{"compound": "SrW2O6", "space_group": "C2/m, no. 12", "method": "r2SCAN+U", "m_e* [m₀]": 4.90}
{"compound": "KFe(HPO3)2", "space_group": "P63mc", "method": "r2SCAN+U", "m_e* [m₀]": 6.90}
{"compound": "KLiPbSe2", "space_group": "C2/m, no. 12", "method": "r2SCAN+rVV10", "m_e* [m₀]": 0.31}
{"compound": "C12H16N6NiO2S2", "space_group": "P-1, no. 2", "method": "r2SCAN+rVV10", "m_e* [m₀]": 6.00}
{"compound": "LaCuTe2", "space_group": "P2/m, no. 10", "method": "r2SCAN+rVV10", "m_e* [m₀]": 0.39}
{"compound": "Fr2ICl", "space_group": "R-3m", "method": "r2SCAN+rVV10", "m_e* [m₀]": 0.34}
{"compound": "K3Na3CrBr8", "space_group": "C2/m, no. 12", "method": "r2SCAN+U+rVV10", "m_e* [m₀]": 5.20}
{"compound": "Li3FeO2F2", "space_group": "P2/c, no. 13", "method": "r2SCAN+U", "m_e* [m₀]": 7.60}
{"compound": "ZrTe2S6", "space_group": "C2/m", "method": "r2SCAN+rVV10", "m_e* [m₀]": 0.53}
{"compound": "Rb2Ag3Cl5", "space_group": "C2/m, no. 12", "method": "r2SCAN+rVV10", "m_e* [m₀]": 0.46}
{"compound": "C8H8N2O2", "space_group": "P-1, no. 2", "method": "r2SCAN+rVV10", "m_e* [m₀]": 6.60}
{"compound": "Li4NCl", "space_group": "R-3m, no. 166", "method": "r2SCAN", "m_e* [m₀]": 0.45}